First-principles data

Within r²SCAN, Hf2S [Pnnm] is found to have a magnetic moment of 0.00 Bohr magnetons per atom.